Calculated properties

Within r2SCAN+D3(BJ), a neutral gallium-site vacancy (V_Ga) (site 3 of 8) in Ga8TeSe5S2 [P1] (32-atom simulation cell) (remark: doubtful: the moment doesn't fit the electron count, so bands are partly filled on this k-mesh) is found to have a total magnetization of the cell of 0.778 μ_B and a maximum atom-resolved spin moment of 0.178 μ_B.

Sc3C(11-20) surface [R-3m] (slab thickness = 8.2 Å) was studied in DFT (PBEsol), where its vacuum work function equals 3.2 eV.

Within HISS, In4AlAs4Sb [I-4m2] is found to have a computed largest energy gap near the Fermi level of 0.808 eV and a computed HOMO-LUMO gap of 0.808 eV.

Within GAM, SnSiGe2 [Pmm2] (remark: doubtful: the k-points may have missed a band edge, or a crossing of bands) is found to have a computed HOMO-LUMO gap of 0.136 eV.